Calculated properties

Formula, Space group, Theory, Result
NiPd2, Pnma, r2SCAN, Ni 3d PDOS at E_F (states/eV/Ni atom) 0.84; Pd 4d PDOS at E_F (states/eV/Pd atom) 0.49
Ba4PdP (barium palladium phosphide), P2/m, r2SCAN+rVV10, Ba 5d PDOS at E_F (states/eV/Ba atom) 0.44; Pd 4d PDOS at E_F (states/eV/Pd atom) 0.022; P 3p PDOS at E_F (states/eV/P atom) 0.18
intermetallic Ni2Pd6Ag, P-6m2, r2SCAN, Ni 3d PDOS at E_F (states/eV/Ni atom) 0.53; Pd 4d PDOS at E_F (states/eV/Pd atom) 0.65; Ag 4d PDOS at E_F (states/eV/Ag atom) 0.040
Ni3Pd4Cu, C2/m, r2SCAN, Ni 3d PDOS at E_F (states/eV/Ni atom) 1.16; Pd 4d PDOS at E_F (states/eV/Pd atom) 0.46; Cu 3d PDOS at E_F (states/eV/Cu atom) 0.19
Y3C2, P-3m1, r2SCAN+rVV10, Y 4d PDOS at E_F (states/eV/Y atom) 0.11; C 2p PDOS at E_F (states/eV/C atom) 0.084
Cu2AuF8 (copper gold fluoride), P-1, r2SCAN+U+rVV10, Cu 3d PDOS at E_F (states/eV/Cu atom) 1.89; Au 5d PDOS at E_F (states/eV/Au atom) 0.36; F 2p PDOS at E_F (states/eV/F atom) 0.36
intermetallic V6Ru5Pt, Immm, r2SCAN, V 3d PDOS at E_F (states/eV/V atom) 1.23; Ru 4d PDOS at E_F (states/eV/Ru atom) 0.67; Pt 5d PDOS at E_F (states/eV/Pt atom) 0.41
U2Cu4As5, I4/mmm, r2SCAN, U 6d PDOS at E_F (states/eV/U atom) 0.21; U 5f PDOS at E_F (states/eV/U atom) 1.30; Cu 3d PDOS at E_F (states/eV/Cu atom) 0.13; As 4s PDOS at E_F (states/eV/As atom) 0.016; As 4p PDOS at E_F (states/eV/As atom) 0.29
LaCo4B (lanthanum cobalt boride), P6/mmm, r2SCAN, La 5d PDOS at E_F (states/eV/La atom) 0.31; La 4f PDOS at E_F (states/eV/La atom) 0.060; Co 3d PDOS at E_F (states/eV/Co atom) 0.63; B 2p PDOS at E_F (states/eV/B atom) 0.19
intermetallic Nb2Mn3Ru, C2, r2SCAN, Nb 4d PDOS at E_F (states/eV/Nb atom) 1.36; Mn 3d PDOS at E_F (states/eV/Mn atom) 0.71; Ru 4d PDOS at E_F (states/eV/Ru atom) 0.59
intermetallic Ba2NiGa, R3m, r2SCAN+rVV10, Ba 5d PDOS at E_F (states/eV/Ba atom) 0.74; Ni 3d PDOS at E_F (states/eV/Ni atom) 0.64; Ga 4s PDOS at E_F (states/eV/Ga atom) 0.046; Ga 4p PDOS at E_F (states/eV/Ga atom) 0.88
intermetallic Mn2CoPt9, P4/mmm, r2SCAN, Mn 3d PDOS at E_F (states/eV/Mn atom) 0.20; Co 3d PDOS at E_F (states/eV/Co atom) 0.61; Pt 5d PDOS at E_F (states/eV/Pt atom) 0.80